Calculated properties

| Compound | Symmetry | Case | Functional | Remark | Result |
|---|---|---|---|---|---|
| orthorhombic NiPtAl | Pnma | - | DFT (PBEsol) | - | volume 12.9 Å³/atom |
| ScPt3Al2 | P63/mmc | (10-10) surface, 7.4 Å film | GAM | - | calculated energy gap 0.00 eV |
| CoSeS | P3m1 | sheet, 3 layers | r2SCAN+rVV10 | - | density of states N(E) averaged over approximately E$_{F}$ ± 0.2 eV 0.593 states/eV per atom |
| triclinic Cd$_{2}$ZnS$_{2}$Se | P1 | aluminum replacing cadmium (AlCd) (site 4 of 4), 1 in 8 | DFT (r2SCAN) | - | lattice parameter a 4.089 Å; lattice parameter b 7.114 Å; unit cell dimension c 10.81 Å; average distance from the impurity site to the 4 nearest atoms 2.380 Å; relative change in volume per atom -0.363 % |
| (100) tetragonal Zr$_{2}$InAl surface | I$\bar{4}$m2 | 10.4 Å film | DFT (PBEsol) | - | surface energy 1.72 J m⁻² |
| L12 Pt$_{3}$In | Pm$\bar{3}$m | vanadium replacing indium, 1 in 8 | DFT (PBEsol) | - | density of states N(E) averaged over approximately E$_{F}$ ± 0.4 eV 0.625 states/eV per atom |
| orthorhombic Co$_{6}$Pd$_{2}$FeNi | Amm2 | - | hybrid DFT (HSE06) | - | magnetization M 1.59 μ_B/atom |
| monoclinic Sb$_{2}$AsS$_{2}$ | C2/m | two-dimensional crystal, 3 layers | r2SCAN+D3(BJ)+SOC | - | EA 3.77 eV |
| Na2TlInS4 | P2/m | neutral Tl vacancy, 32-atom cell | rVV10 | - | total spin magnetic moment of the cell 2.99 μB; largest local magnetic moment (spin contribution) 0.233 μB |
| (110) tetragonal Y$_{5}$Ag surface | P4/mmm | 5.0 Å film | HSEsol | - | calculated energy gap 0.00 eV |
| monoclinic Hf$_{4}$NiGe$_{4}$ | C2/m | zirconium replacing hafnium (ZrHf) (14-fold site), 1 in 12 | DFT (r2SCAN) | - | lattice parameter a 9.882 Å; lattice parameter b 3.755 Å; unit cell dimension c 8.855 Å; average distance from the impurity site to the 14 nearest atoms 3.065 Å; relative change in volume per atom 0.286 % |
| tetragonal CaMnAsH | P4/nmm | neutral missing hydrogen atom (VH), 32-atom cell | SOGGA | - | density of states N(E) averaged over approximately E$_{F}$ ± 0.4 eV 0.670 states/eV per atom; spin polarization near the Fermi level -8.20 %; total spin magnetic moment of the cell 27.3 μB; largest local magnetic moment (spin contribution) 3.366 μB |
| monoclinic NbW$_{3}$Se$_{5}$Te$_{3}$ | Cm | neutral missing tellurium atom (VTe) (site 3 of 3), 24-atom cell, from the pure elements | r2SCAN+rVV10 | - | energy of formation 2.62 eV |
| triclinic Pb$_{6}$SSe$_{2}$Te$_{3}$ | P1 | arsenic replacing tellurium (AsTe) (site 2 of 3), 1 in 6 | hybrid DFT (HSE06) | - | calculated width of the largest electronic gap close to E$_{F}$ 0.531 eV; calculated energy gap between occupied and unoccupied states 0.000 eV |
| Sb4SSeTe4 | Cm | nanosheet, 1-layer slab | r2SCAN+D3(BJ) | - | average nearest-neighbor distance ⟨d$_{NN}$⟩ 2.869 Å; thickness excluding van der Waals radii 7.316 Å; lattice parameter a 4.156 Å; lattice parameter b 7.208 Å |
| (001) monoclinic RbCuTe$_{3}$ surface | C2/c | 15.4 Å film | vdW-DF3-opt2 | doubtful: it includes the strain energy of another functional's geometry | surface energy 0.35 J m⁻² |